Formula; Space group; Method; Volume per atom [A^3/atom]
Hg3CdSn4S8; P-3m1, no. 164; PET-OMat-S (machine-learned potential); 29
zinc-blende MgSe; F-43m; PET-MAD-S 1.6 (machine-learned potential); 26
V2ScLaO8; I-4m2, no. 119; DFT-PBEsol; 13
Mn5CoNi4; P4/m; DFT (r2SCAN); 12
Al2Zn2Ce; I4/mmm, no. 139; DFT-PBEsol; 18
LaGa2Si2; P-3m1; DFT (r2SCAN); 22
Y3PS2; P-3m1; PET-OMat-S (machine-learned potential); 22
Ga5Al3P4As4; P-1, no. 2; DFT (r2SCAN); 18
Ba2SiTeS3; Cc, no. 9; DFT (r2SCAN); 31
Cd2HgZnTe4; P1; DFT (r2SCAN); 34
In6Au12Pd; R-3, no. 148; PET-OMAD-S (machine-learned potential); 19
SbSeCl; P2_1/m, no. 11; PET-OMat-S+D3(BJ) (machine-learned potential); 28